Calculated properties

[LAK ΔSCF on r²SCAN geometries] a-InGaZnO4 at a low density of 5.53 g/cm³, O atom (neighbours Ga at 1.87 Å (which has 4 O), In at 2.15 Å (5 O), In at 2.19 Å (5 O); 2.86 Å from the defect) at an O vacancy (charge 0; the missing O was bonded to 3 In; nearest metals In at 1.8 Å, In at 2.3 Å, In at 2.3 Å, Ga at 3.6 Å and Zn at 3.6 Å) (remark: not checked against measurements; a learned potential made the glass): O 1s core-level shift (CLS) from the mean O binding energy in the pristine film = -0.56 eV